{"compound": "KYSSe", "space_group": "R3m", "method": "LAK", "formation energy [eV per atom]": -2.12}
{"compound": "CaRuSn", "space_group": "P4/nmm", "method": "BEEF-vdW", "formation energy [eV per atom]": -0.38}
{"compound": "orthorhombic ordered NiGe0.5Si0.5", "space_group": "Pmn2_1, no. 31", "method": "AM05", "formation energy [eV per atom]": -0.49}
{"compound": "cubic ordered Mg0.25Hg0.75Se", "space_group": "Pm-3m, no. 221", "method": "PBEsol", "formation energy [eV per atom]": -0.38}
{"compound": "hexagonal Nb5C2N3", "space_group": "P-6m2, no. 187", "method": "r²SCAN", "formation energy [eV per atom]": -0.94}
{"compound": "cubic NaLaAuSb", "space_group": "F-43m, no. 216", "method": "WC", "formation energy [eV per atom]": -0.72}
{"compound": "tetragonal Ca3ZnN2O", "space_group": "P4/mmm, no. 123", "method": "PBEsol", "formation energy [eV per atom]": -1.45}
{"compound": "trigonal ordered WS0.5Te1.5", "space_group": "P-3m1, no. 164", "method": "rVV10", "formation energy [eV per atom]": -0.15}
{"compound": "rhombohedral Pt3Se8", "space_group": "R-3, no. 148", "method": "PBEsol", "formation energy [eV per atom]": -0.24}
{"compound": "tetragonal BaCuSn3", "space_group": "I4mm, no. 107", "method": "MACE-MPA-0 (machine-learned potential)", "formation energy [eV per atom]": -0.40}
{"compound": "AuSbSe2", "space_group": "R-3m", "method": "LDA", "formation energy [eV per atom]": 0.14}
{"compound": "triclinic BiP3O4F4", "space_group": "P1, no. 1", "method": "rVV10", "formation energy [eV per atom]": -1.95}
{"compound": "rhombohedral K2AuH", "space_group": "R-3m, no. 166", "method": "WC", "formation energy [eV per atom]": -0.13}
{"compound": "Be3HgS3Se", "space_group": "P3m1", "method": "r²SCAN", "formation energy [eV per atom]": -0.81}
{"compound": "Sr2Pt2In", "space_group": "Immm", "method": "rev-vdW-DF2", "formation energy [eV per atom]": -0.77}
{"compound": "tetragonal BaGa4Zn3", "space_group": "P4/mmm, no. 123", "method": "PET-OMat-S (machine-learned potential)", "formation energy [eV per atom]": -0.22}